Calculated properties

Crystal & Symmetry & Case & Theory & Remark & Result \\
\hline
MoO$_{3}$ & - & 2D sheet, +0.8% biaxial strain in its plane & PBE & - & mean nearest-neighbor separation 1.768 Å; vertical distance between the top and bottom atoms 6.319 Å; minimum first-shell distance around Mo 1.680 Å; longest Mo bond length in the first coordination shell 2.226 Å \\
ordered Mg$_{0.5}$Zn$_{0.5}$I$_{2}$ & I4$_{1}$/amd & - & PBE & - & calculated density 4.725 g/cm^3; mean nearest-neighbor separation 3.241 Å; unit-cell parameter a 7.484 Å; c-axis lattice parameter 14.99 Å; mean distance between the iodine site and the 4 closest atoms 3.242 Å \\
O$_{4}$SiTi & Cmmm & +0.8% biaxial strain in the (001) plane & PBE & without LO-TO splitting & highest phonon wavenumber at q = 0 (without LO–TO splitting) 812 cm^-1 \\
CaMg$_{2}$Sb$_{2}$ & P$\bar{3}$m1 & +2.4% uniaxial strain along [1-100] & GW (G0W0 from PBE) & - & theoretical direct band gap 1.825 eV \\
Al$_{4}$MoTi & Amm2 & - & PET-OMat-S (machine-learned potential) & without LO-TO splitting & highest phonon wavenumber at q = 0 (without LO–TO splitting) 353 cm^-1 \\
SSe$_{5}$Sn$_{3}$ & - & 2D sheet, +2% biaxial strain in its plane & PBEsol & doubtful & electron affinity 5.31 eV \\
ordered W$_{0.5}$Mo$_{1.5}$N & Cm & -3% biaxial strain in the (001) plane & r2SCAN & doubtful & E$_{strained}$ − E$_{unstrained}$ 25.22 meV atom⁻¹ \\
WMoSSe3 & P3m1 & - & rev-vdW-DF2 & - & theoretical energy band gap 0.73 eV \\